First-principles data

Compound  System  Functional  Remark  Result
bare W(110)  reaction SiMe3Cl → SiC3H9* + Cl* (SiMe3Cl = chlorotrimethylsilane), 1.13 nm² cell, gas at 10 Pa  transition-state theory on rev-vdW-DF2//r2SCAN+rVV10  this method missed its lab check on sticking probabilities; with estimated vibrations  log10 k_fwd (k_fwd in s⁻¹, adsorbed reactant) at 250 °C 7.4
Zn₂SiO₄ in the amorphous state  reaction Zn-O + H2O → Zn-OH + H-O of one molecule with one Zn-O bond, at one 2.07 Å bond picked as typical, with the attacked Zn bonded to 5 O, and the leaving O to 1 Si and 3 Zn at angles of 96°, 117° and 121° to the bond  r2SCAN+rVV10  this method missed its lab check on reaction energies; a learned potential made the glass; other bonds change too; the search is unsure in glasses with a metal  Δ_rE relative to the infinitely separated molecule and glass, negative if exoergic 0.17 eV
asymmetric 27.8° grain boundary (2 -8 7)/(-10 4 1) (Σ13) in L12 Ni3Si  -  PBEsol + Landauer transport  the same calculation in r2SCAN missed its lab check on pure metals' clean boundaries; may depend on the cell's size  Sharvin-corrected specific resistance 8.62 fΩ m²; R̄ (incident from (2 -8 7) grain) 71.6 %; R̄ (incident from (-10 4 1) grain) 70.5 %; area-normalised Landauer conductance, G/A 0.08243 ×10¹⁵ S/m²
fcc Rh/fcc Al (111) interface  listed from the bottom up, strained by up to 2.6%, close-packed rows parallel  PBEsol + Landauer transport  the same calculation in r2SCAN missed its lab check; an idealized interface  Sharvin-corrected specific resistance 0.629 fΩ m²; average electron reflection coefficient, incident from the bottom Rh 60.8 %; average probability that an electron coming from the upper Al is reflected 44.8 %; area-normalised Landauer conductance, G/A 0.8397 ×10¹⁵ S/m²
amorphous InGaZnO_x (In/Ga/Zn molar ratio 3/1/1)  O atom (bonded to 1 In, 1 Ga and 1 Zn at 1.83 to 2.25 Å), defect-free, quenched sample 3  r2SCAN with semicore states  such values missed their lab check; a learned potential made the glass  ¹⁷O C_Q 3.59 MHz
gaseous SiO(OH)  name: hydroxooxosilicon  ωB97X-D3(BJ)  -  harm. freq. (mode 1/6, ascending) 294 cm⁻¹; harm. freq. (mode 2/6, ascending) 396 cm⁻¹; harm. freq. (mode 3/6, ascending) 769 cm⁻¹; harm. freq. (mode 4/6, ascending) 892 cm⁻¹; harm. freq. (mode 5/6, ascending) 1210 cm⁻¹; harm. freq. (mode 6/6, ascending) 3844 cm⁻¹
hydroxylated α-Al₂O₃(0001) (15.3 bridging OH/nm²)  C atom (in C7H9Ru; bonded to H, 2 C and Ru; one of 4 alike) of the adsorbed product of the step O-H* + Ru(EtCp)2 → O-Ru(EtCp)* + EtCpH, coverage 0.73 per nm²  HSE06 ΔSCF on r2SCAN+rVV10 geometries  not checked against measurements; the product may have lower forms  core-level C 1s binding-energy shift (relative to C bonded to H, 2 C and Ru in gaseous Ru(EtCp)2, 1.43, 1.43 and 2.18 Å from its heavy neighbours) -1.26 eV
clean Co(0001)  H2 adsorbed on a full inhibitor layer of bis(dimethylamino)dimethylsilane (bound by SiMe2(NMe2)2 → SiC6H17N2* + ½ H2; 0.7 per nm²), 1.47 nm² cell  RPBE//r2SCAN+rVV10  r2SCAN+rVV10 missed its lab check on layers' densities and losses; includes a rearrangement of the surface  molecular adsorption energy (negative if bound) -0.28 eV